Computed values

Measurements on ZrO2 (monoclinic, P21/c) find a mean surface energy of 3.4 J/m² (surface enthalpy, anhydrous surface, averaged over facets, calorimetry on nanoparticles). CHGNet 0.3.0 (machine-learned potential) gives monoclinic ZrO2(001) surface (8.0 Å thick) a surface energy of 0.9 J/m2.
PBEsol gives sulvanite Cu3NbS4 a calculated widest gap near the Fermi level of 1.653 eV and a calculated gap between filled and empty levels of 1.653 eV.
r2SCAN gives neutral interstitial Li (Li_i) in Li4AgF5 (C2/m) (30 atoms per supercell, pure elements as reference) (remark: doubtful: it includes the strain energy of another functional's geometry) a formation energy of 0.5 eV.
PBE gives ordered Ga0.6Al0.4P(11-20) surface (R3m) (7.8 Å thick) an electron affinity of 4.2 eV.